formula & space group & case & method & remark & result \\
\hline
rutile GeO2 & P42/mnm & As on Ge's site next to interstitial H, charge +1, spin 1/2, about C1 symmetry & r²SCAN on HSE06 geometries & this charge is never the stable one & total arsenic spin population 0.31 electrons; total germanium spin population 0.07 electrons; total hydrogen spin population 0.00 electrons; total oxygen spin population 0.63 electrons \\
diamond-cubic germanium & - & As-vacancy complex ($\mathrm{V_{Ge}}$–$\mathrm{As_{Ge}}$), expt. lattice, Q = -2, spin state S = 1/2, point symmetry ≈ Cs & r²SCAN on HSE06 geometries & probably depends on the cell's size; sensitive to the k-mesh & total arsenic spin population 0.01 electrons; total germanium spin population 0.99 electrons \\
silicon-I & - & S–As complex ($\mathrm{S_{Si}}$–$\mathrm{As_{Si}}$), Q = 0, S = 1/2, point group ~Cs & r²SCAN on HSE06 geometries & the cell is far too small for this state & total arsenic spin population 0.01 electrons; total sulfur spin population 0.02 electrons; total silicon spin population 0.97 electrons \\
cubic gallium(III) arsenide & - & Hf incorporated on the Ga sublattice ($\mathrm{Hf_{Ga}}$), charge state 0, S = 1/2, approximate D$_{2}$ symmetry & r²SCAN on HSE06 geometries & another electronic state than HSE06's & total arsenic spin population 0.20 electrons; total gallium spin population 0.19 electrons; total hafnium spin population 0.60 electrons \\